{"compound": "clean Si(111)-2×2 with adatoms", "system": "reaction SiH3Cl(g) → SiH3* + Cl* (dissociative adsorption; SiH3 goes to the Si rest atom and Cl to the Si adatom) at an adatom and the nearest rest atom (bare Si and bare Si), 1.54 nm² cell", "method": "RPBE//r²SCAN+rVV10", "remark": "not checked against measurements", "E(pre-reaction complex) − E(surface) − E(gas-phase reactant) [eV]": 0.16, "E(product) − E(separated reactants) [eV]": -1.50}